Crystal, Space group, Case, Method, Remark, Result
beta-silicon nitride, P63/m, "(Si_N–B_Si) defect complex, on the N site with 3 Si neighbours at a mean 1.74 Å, net spin 1 μB at charge -1 and 0 μB at charge -2, in a metastable form at charge -1", HSE, one charge is never the lowest (negative U); the same atoms are lower as another defect; such values missed their lab check, "relaxation energy (charge -1, from the geometry of charge -2) 0.96 eV; Huang Rhys factor (charge -1, from the geometry of charge -2) 28; effective phonon energy (charge -1, along the -1/-2 configuration coordinate) 29 meV; relaxation energy (charge -2, from the geometry of charge -1) 0.96 eV; Huang Rhys factor (charge -2, from the geometry of charge -1) 26; effective phonon energy (charge -2, along the -1/-2 configuration coordinate) 31 meV"
4H-SiC, P63mc, "Mg on Si's site next to Mg on Si's site, 4H polytype, charge -1, spin 3/2, on the hexagonal site of Si and the quasi-cubic site of Si, about C1 symmetry", r2SCAN on HSE06 geometries, -, net spin on all the C atoms 2.76 electrons; net spin on all the Mg atoms 0.16 electrons; net spin on all the Si atoms 0.08 electrons
"adsorbed Al monomer on compressively strained Ti(0001) (3%, biaxial)", -, -, GGA-PBEsol, the same calculation in r2SCAN+rVV10 missed its lab check on metal adatoms; the program warned about an electronic state; the clean slab's structure differs between functionals, adsorption energy from the free atom (negative if bound) -4.104 eV
solid In(tBu)3, -, "molecular crystal, space group P21/c, 4 formula units per primitive cell", r2SCAN-D4//rev-vdW-DF2, the same calculation in rev-vdW-DF2 missed its lab check on differences between like compounds, sublimation enthalpy at 298 K 82.2 kJ/mol